Computed values

0.25 ML O(hcp)/Ru(0001)-(2×2), Hf atom (in C11H13Hf; bonded to 11 C, and to O of the surface) of reacted HfCp2Me2 (split into C11H13Hf (on O) and CH3 (on Ru)), coverage 0.99 per nm²
functional: r2SCAN+rVV10
remark: other products may be lower
shortest bond length Hf-C: 2.27 Å
longest bond length Hf-C: 2.56 Å
bond length Hf-O (to the surface): 2.08 Å
height above the adsorbate-free surface's top heavy atom: 2.1 Å

the reaction SiF2CH3* → CH3* + SiF2* on W(110)
functional: optB88-vdW//rev-vdW-DF2
remark: the same calculation in rev-vdW-DF2 missed its lab check
activation barrier from the adsorbed reactant: 0.73 eV

CH3CH2CH3 adsorbed on Si-terminated Mo3Si(110)
functional: rev-vdW-DF2
remark: this method missed its lab check
adsorption energy (negative if bound): -0.37 eV
formation energy (against CH4(g) and H2(g)): 0.97 eV

wurtzite aluminum nitride (space group P63mc, no. 186), titanium substitutional on aluminum, neutral, 1 unpaired electron, 1e20 defects/cm³
functional: PBEsol (partly with r2SCAN force constants) + T-matrix and Boltzmann transport
remark: the same calculation in r2SCAN missed its lab check; leaves out scattering by the defect's spin or reorientation; the force constants are rough; sensitive to a small gap between the defect's levels
mean phonon-defect scattering rate from the force-constant change alone (2 THz): 0.94 ns⁻¹
mean phonon-defect scattering rate from the force-constant change alone (3 THz): 8.5 ns⁻¹
mean phonon-defect scattering rate from the force-constant change alone (4 THz): 120 ns⁻¹
mean phonon-defect scattering rate from the force-constant change alone (6 THz): 99 ns⁻¹
mean phonon-defect scattering rate from the force-constant change alone (8 THz): 64 ns⁻¹
mean phonon-defect scattering rate from the force-constant change alone (12 THz): 46 ns⁻¹

zinc blende gallium arsenide (space group F-43m, no. 216), carbon interstitial, charge 0, spin 1, about Cs symmetry, nucleus: Ga with 1 C at 1.97 Å and 3 As at 2.43 to 2.54 Å, 1.97 Å from the atom with the most spin, the higher in isotropic coupling's size of 2 such
functional: DFT-HSE06
net spin on the atom (in its Voronoi cell): 0.022 electrons
net s spin on the atom (in its PAW sphere): 0.009 electrons
net p spin on the atom (in its PAW sphere): 0.004 electrons
net d spin on the atom (in its PAW sphere): 0.028 electrons

non-crystalline Ga-Zn oxide of metal composition Ga:Zn = 1:5, Zn atom (bonded to 4 O; 2.78 Å from the defect) at interstitial H (charge +1; as a hydroxyl; nearest metals Zn at 2.6 Å, Zn at 2.7 Å, Zn at 2.8 Å, Zn at 3.0 Å and Zn at 3.0 Å)
functional: LAK on r2SCAN geometries
remark: such values missed their lab check; a learned potential made the glass; includes a lasting rearrangement of the glass; the sign means little, as η is near 1
quadrupole coupling C_Q of ⁶⁷Zn: 23.6 MHz

m-HfO2(-111) surface without adsorbates, band of the skeletal bend at Mo bonded to Cl and four O (mixed with the skeletal bend at Hf bonded to seven O; one mode per cell) at the reacting site after the step MoO2Cl2 → MoO2Cl* + Cl*, 1.3 nm² cell
functional: rev-vdW-DF2
remark: such values missed their lab check in r2SCAN+rVV10; the product may have lower forms
harmonic wavenumber: 471 cm-1

a-InGaZnO (In:Ga:Zn = 3:1:2), O atom (neighbours Zn at 1.96 Å (which has 5 O), In at 2.19 Å (5 O), In at 2.22 Å (6 O), In at 2.41 Å (5 O); 2.69 Å from the defect) at interstitial H (charge 0; as H on metal; nearest metals In at 2.4 Å, Zn at 2.7 Å, Zn at 2.8 Å, Zn at 3.0 Å and In at 3.1 Å)
functional: HSE06 on r2SCAN geometries
remark: a learned potential made the glass; the structure isn't a minimum in HSE06; this form is never the stable one in HSE06
net s spin on the atom (in its PAW sphere): 0.001 electrons
net p spin on the atom (in its PAW sphere): 0.045 electrons

amorphous In-Zn oxide (In:Zn = 1:5), O atom (bonded to 1 In and 3 Zn; 3.15 Å from the defect) at an O vacancy holding one H (charge -1; as H on metal; the missing O was bonded to 4 Zn; nearest metals Zn at 1.8 Å, Zn at 1.9 Å, Zn at 2.4 Å, Zn at 2.6 Å and Zn at 3.2 Å)
functional: HSE06 on r2SCAN geometries
remark: such values missed their lab check; a learned potential made the glass; it may ionize in a larger cell; metals trap two of the electrons, and in HSE06 such forms are almost never as stable as charge +1
quadrupole coupling C_Q of ¹⁷O: -2.21 MHz

the aqueous oxidation of the Si-Si bond of SiH2(SiH3)-SiH3 (a cluster model of silicon) by H2O2 with HF, 3 further explicit waters, etchant at 1 mol/L, its parts already together, one-step oxidation
functional: ωB97M-V/SMD//B3LYP-D4
remark: this method missed its lab check
electronic energy of the reactant complex relative to the separated reactants: -14.8 kJ/mol
electronic energy of the transition state relative to the separated reactants (2 Si-O bonds form, Si-Si breaks, O-O breaks and 2 H transfers): 86.2 kJ/mol
electronic energy of the product complex relative to the separated reactants: -520.0 kJ/mol

a-InGaZnO (In:Ga:Zn = 1:3:2), O atom (bonded to 1 In and 2 Zn at 1.94 to 2.10 Å), defect-free, quenched sample 1
functional: r2SCAN with semicore states
remark: such values missed their lab check; a learned potential made the glass
quadrupole coupling C_Q of ¹⁷O: 3.08 MHz

stepped Mo(321) with one Mo atom at a depth of 2.3 Å replaced by P
functional: BEEF-vdW on rescaled rev-vdW-DF2 geometries
remark: the same calculation in rev-vdW-DF2 missed its lab check on pure metals
substitution energy (P taken from gaseous PH3 minus 3/2 H2, Mo returned to solid Mo): -0.02 eV
segregation energy (from the like site 4.0 Å deep, negative if this site is favored): -0.08 eV

interstitial H in amorphous In-Sn oxide (In:Sn = 9:1), 153-atom sample no. 5
functional: HISS
remark: a learned potential made the glass; not checked against measurements
transition level below conduction band (+1/-1, between each charge's most stable site, counting only the hydride at -1): -1.14 eV
transition level below conduction band (+1/-1, between each charge's most stable site): -0.91 eV

atomic H adsorbed on bare α-Al2O3(1-102), coverage 0.82 per nm²
functional: rev-vdW-DF2//r2SCAN+rVV10
remark: not checked against measurements
adsorption energy (negative if bound): -0.93 eV
adsorption energy (against half a free H2 molecule): 1.50 eV

Al(iPr-amd)I adsorbed on Al-terminated θ-CuAl2(001), iPr-amd: N,N'-diisopropylacetamidinate
functional: r2SCAN+rVV10//rev-vdW-DF2
remark: the same calculation in rev-vdW-DF2 missed its lab check
formation energy (against Al(s), CH4(g), NH3(g), HI(g) and H2(g)): 4.19 eV

isolated neutral B–Sb diatomic system, lowest electronic state found, spin-unrestricted
functional: scalar-relativistic r2SCAN
expectation value of S² (0.4 Å apart): 0.00
expectation value of S² (0.45 Å apart): 0.00
expectation value of S² (0.5 Å apart): 0.00
expectation value of S² (0.6 Å apart): 0.00
expectation value of S² (0.7 Å apart): 0.00
expectation value of S² (0.8 Å apart): 0.00

gas-phase oxidative addition Ru(cod)(CO)2 + SiH4 → RuH(SiH3)(cod)(CO)2, cod: 1,5-cyclooctadiene
functional: ωB97X-D3(BJ)
remark: the path may end in a higher isomer of the product
Si-H distance (broken bond, in the product): 4.04 Å
Si-H Mayer bond order (broken bond, in the product): 0.00
Ru-Si distance (new bond in the product): 2.45 Å
Ru-Si Mayer bond order (new bond in the product): 0.80
Ru-H distance (new bond in the product): 1.63 Å
Ru-H Mayer bond order (new bond in the product): 0.77

alpha-beryllium oxide, ruthenium substitutional on beryllium, with the pure elements as reservoirs
functional: DFT-HSE06
remark: a hybrid suits this metal reservoir poorly; not checked against measurements
formation energy with Fermi level in mid gap: 8.85 eV
most stable charge with Fermi level in mid gap: 0.00 e
formation energy with Fermi level at valence band top (charge +3): 2.48 eV
formation energy with Fermi level at valence band top (charge +2): 2.69 eV
formation energy with Fermi level at valence band top (charge +1): 5.08 eV
formation energy with Fermi level at valence band top (charge 0): 8.85 eV

isolated neutral Na–Zr diatomic system, lowest electronic state found, spin-unrestricted
functional: scalar-relativistic r2SCAN
net number of unpaired spins (0.5 Å apart): 1
net number of unpaired spins (0.6 Å apart): 1
net number of unpaired spins (0.7 Å apart): 1
net number of unpaired spins (0.8 Å apart): 1
net number of unpaired spins (0.9 Å apart): 1
net number of unpaired spins (1 Å apart): 1

gas-phase ion-pair formation e⁻ + Si(NEt2)2 → Si(NEt2)⁻ + NEt2⁺ (rearranged) + e⁻
functional: ωB97M-V//ωB97X-D3(BJ)
remark: not checked against measurements; a ground state's spin is unsure
thermochemical threshold energy at 0 K: 8.56 eV

gas-phase reaction BCpMe2 → BCpMe + Me
functional: ωB97M-V//PBE0-D3(BJ) in PySCF
remark: not checked against measurements
bond dissociation enthalpy at 298 K: 398.9 kJ/mol

gas-phase reaction Si(NMe2)3(OEt) → Si(NMe2)3 + OEt
functional: CCSD(T)//PBE0-D3(BJ)
remark: not checked against measurements
bond dissociation enthalpy at 298 K: 514.3 kJ/mol

unimolecular decomposition of MoF2(NH2)(g) to MoF(NH2)(g) and F(g)
functional: ωB97M-V//ωB97X-D3(BJ)
remark: not checked against measurements
bond dissociation energy at 0 K: 5.53 eV

reaction CH3NH(a) → CH3N(a) + H(a) on PtSi(011), Si termination, b < a < c axis convention
functional: rev-vdW-DF2
N-H distance in the transition state (breaking bond): 1.59 Å
magnitude of the transition state's imaginary frequency (rigid slab): 1283 cm-1
net Bader charge on the adsorbate in the transition state: -1.12 e
zero-point correction to the forward barrier: -0.18 eV